DFT results

rhombohedral ordered In0.5Al1.5O3 in R3, rhombohedral, (0001) in-plane biaxial strain of +2% | GW (G₀W₀@PBEsol) | calculated VBM–CBM gap 5.43 eV
monoclinic W2Mo2S7Se in Pm, monoclinic, (001) in-plane biaxial strain of -1.5% | LDA | calculated VBM–CBM gap 0.78 eV
rhombohedral TlSbPBr in R3m, rhombohedral | revPBE | calculated VBM–CBM gap 0.00 eV
LiAgGeS3 in P21, +1% biaxial strain in the (001) plane | GLLB-SC | calculated VBM–CBM gap 2.79 eV
orthorhombic Pd2Ni3 in Immm, orthorhombic, spin polarisation off | PBE | calculated VBM–CBM gap 0.00 eV
Ge2Sc2O5 in P-3m1, on the lattice of Ge2Ga2O5 | LDA (VWN) | calculated VBM–CBM gap 0.38 eV
rhombohedral BiAlS3 in R3c, rhombohedral, 1.5 GPa | HSE06 | calculated VBM–CBM gap 1.95 eV
CaCdF4 in R-3m | HSE06@PBE | calculated VBM–CBM gap 6.27 eV
TiB in Pnma, +4.5% shear strain between [001] and [010] | revTPSS | calculated VBM–CBM gap 0.00 eV; vs expt.: unstrained TiB (Pnma): band gap 0 eV (a metal, no gap)
orthorhombic Rb2PbSnIBr5 in Pmmm, orthorhombic, with the lattice vectors of Cs2PbSnIBr5 | vdW-DF-C09 | calculated VBM–CBM gap 0.72 eV
trigonal ordered SnS0.5Se1.5 in P3m1, trigonal | PBE+D3 | calculated VBM–CBM gap 0.52 eV
Cd2SSe in P4/mmm, started as Pmm2 | PW91+SOC | calculated VBM–CBM gap 0.00 eV
tetragonal KAlTe2 in I4/mcm, tetragonal | PBE0 | calculated VBM–CBM gap 3.02 eV
trigonal ScTa3Fe8 in P3m1, trigonal, ferromagnetic configuration | PBE | calculated VBM–CBM gap 0.00 eV
tetragonal SMoO6 in P42_12, tetragonal | PBEsol | calculated VBM–CBM gap 0.42 eV
monoclinic CSi3O8 in C2/m, monoclinic | GW (G₀W₀@PBEsol) | calculated VBM–CBM gap 5.13 eV
Mg2SiO4 in Pbam, at 7.5 GPa | PBE | calculated VBM–CBM gap 4.80 eV; vs expt.: Mg2SiO4 (forsterite, Pnma) at ambient pressure: band gap 7.8 eV
AgAlSeS in I212121 | PBE | calculated VBM–CBM gap 1.44 eV
ZrTiS2Se2 in P3m1, -3% biaxial strain in the (0001) plane | HSE06 (remark: doubtful: the step to a band edge, which was taken from another method's bands, may not hold here) | calculated VBM–CBM gap 0.00 eV
rhombohedral MgSnSSe in R3m, rhombohedral | LDA | calculated VBM–CBM gap 0.45 eV
monoclinic Li4Nb3Mn3Te2O16 in Cm, monoclinic, under uniaxial strain of -1.2% in the [010] direction | r2SCAN (remark: not the ground state) | calculated VBM–CBM gap 0.00 eV
rhombohedral Cd2Zn3SeTe4 in R3m, rhombohedral, 1.5 GPa | B3LYP | calculated VBM–CBM gap 1.70 eV
trigonal ordered WS0.5Se1.5 in P3m1, trigonal | LDA | calculated VBM–CBM gap 0.74 eV
monoclinic W3MoSe4Te4 in Pm, monoclinic, under uniaxial strain of +1.2% in the [100] direction | HSE06@PBE | calculated VBM–CBM gap 1.27 eV
trigonal InB2PAs2 in P3m1, trigonal | PBEsol | calculated VBM–CBM gap 0.00 eV
monoclinic Li4SiGeO6 in Cm, monoclinic, +2.4% uniaxial deformation along [001], cell otherwise fixed | vdW-DF2 | calculated VBM–CBM gap 3.53 eV
In4Se3S in P3m1, +2% biaxial strain in the (0001) plane | PBE0@PBE | calculated VBM–CBM gap 1.17 eV
α-lithium oxide, (110) in-plane biaxial strain of +2.4% | GW (G₀W₀@PBE) | calculated VBM–CBM gap 7.17 eV; vs expt.: unstrained Li2O (Fm-3m): band gap 8.0 eV (single crystal)
hexagonal Zr3O in P6_322, hexagonal, (10-10) in-plane biaxial strain of +1.5% | PBEsol | calculated VBM–CBM gap 0.00 eV
orthorhombic Sc2InGaN4 in Cmmm, orthorhombic | LDA | calculated VBM–CBM gap 0.57 eV
CaB2SnO6 in R-3, -1.5% biaxial strain in the (10-10) plane, other dimensions held | PBE | calculated VBM–CBM gap 3.88 eV
rutile hafnium oxide | GW (G₀W₀@LDA) | calculated VBM–CBM gap 5.80 eV; vs expt.: HfO2 (phase not stated): band gap 5.8 eV